compound	system	method	remark	result
amorphous Si3N4 film surface with NH2 and NH site densities of 4.3 and 4.3 nm⁻², respectively	reaction N-H* + MoO2Cl2 → N-MoO2Cl* + HCl at a full inhibitor layer of dichlorodimethylsilane (bound by SiMe2Cl2 + H* → SiC2H6Cl* + HCl; 2.6 per nm²), less one molecule per cell,, 10 Pa gas pressure, 1.16 nm² cell	transition-state theory on HSE06-D3(BJ)//r2SCAN+rVV10	not checked against measurements; from a constrained structure, not a true saddle; its edge-sharing tetrahedra may be unusually reactive; one patch of a glass that a learned potential made; the products lie above the transition state; the slab has a lower form; with estimated vibrations	base-10 logarithm of the per-site net rate in s⁻¹ at 250 °C, assuming no competing reactions 2.3; base-10 logarithm of the per-site net rate in s⁻¹ at 400 °C, assuming no competing reactions 2.4; base-10 logarithm of the per-site net rate in s⁻¹ at 550 °C, assuming no competing reactions 2.2
bare tungsten(110)	reaction [C5H4N]* + Hf(NMe2)4 → NMe2* + [C5H4N]Hf(NMe2)3* (Hf(NMe2)4 = tetrakis(dimethylamido)hafnium) at a full inhibitor layer of pyridine (bound by pyridine → C5H4N* + ½ H2; 4.7 per nm²), less one molecule per cell,, 10 Pa gas pressure, 1.48 nm² cell	transition-state theory on optB88-vdW//r2SCAN+rVV10	not checked against measurements; from a constrained structure, not a true saddle; the product can fall back, so it assumes a further step that takes 1 s; the true top may be higher; with estimated vibrations	base-10 logarithm of the per-site net rate in s⁻¹ at 150 °C, assuming no competing reactions -18.0; base-10 logarithm of the per-site net rate in s⁻¹ at 250 °C, assuming no competing reactions -18.4; base-10 logarithm of the per-site net rate in s⁻¹ at 350 °C, assuming no competing reactions -18.6